DFT results

crystal, symmetry, functional, width of the photon-energy range with hyperbolic dispersion [eV], mean imaginary dielectric constant ε₂ due to interband transitions at wavelengths of 800 to 2500 nm
CaCu₂Zn₄, I4/mmm, r²SCAN, 0.00, 48
SrPdCuZn, R3m, r²SCAN, 0.00, 27
Cu₂ZnSi, R3m, r²SCAN, 0.00, 59
SrPd4In2Ga, R-3m, r²SCAN, 0.00, 21
Mg₈Ir₂Cu, C2/m, r²SCAN, 0.00, 42
BaCaPd4Sn2, P-6m2, r²SCAN, 0.00, 17
IrCuGa₄, I4₁/amd, r²SCAN, 0.00, 48
TiNb₇, I4/mmm, r²SCAN, 0.00, 30
La₂PtCuAs₂O₂, P-4m2, r²SCAN, 1.23, 6.2
Ca₂IrZn₇, P-4m2, r²SCAN, 0.00, 50
Ca₃Au₅, P-62m, r²SCAN, 0.00, 24
Sc₃Cu, Pnma, r²SCAN, 0.00, 31
ThCd₂Pb, P4/mmm, r²SCAN, 0.00, 41
Pt₂NbAl, P4/mmm, r²SCAN, 0.00, 31
Y₂PtAl, P2₁/m, r²SCAN, 0.00, 40
RhSnS₃, P2₁/m, r²SCAN+rVV10, 0.09, 11